With r²SCAN, we obtain for Ti$_{5}$In$_{2}$Sb in I4/mcm, #140 (wavelength: 633, thickness: 10) a plasma energy (minimum over polarisation directions) of 1.36 eV, a ratio of the second-largest to the largest principal plasma energy of 0.61, a R(633 nm) of 53 %, a plasmonic quality factor −ε$_{1}$/ε$_{2}$ at 633 nm of 0.00, a lightness L* of 76 and a CIELAB red–green component of 2.
With r2SCAN+rVV10, we obtain for Zn$_{5}$In$_{2}$Te$_{8}$ in C2, #5 a K$_{0}$ of 41 GPa.